formula  symmetry  case  method  result
TaVN2  P-6  -2% biaxial strain in the (0001) plane  PET-OMAD-S (machine-learned potential)  E_strained − E_unstrained 16.84 meV per atom; average in-plane normal stress (+ tensile, − compressive) -13.32 GPa
Sn2Ge3Te5  C2/m  -  GGA-PBE  ΔH_f -0.1 eV atom⁻¹
half-Heusler HfNiSi  -  -  PET-OMat-S (machine-learned potential)  cell volume per atom 16 Å3/atom
HfTiZr2S8  C222  -  GFN1-xTB (tight binding)  calculated band gap 0.6 eV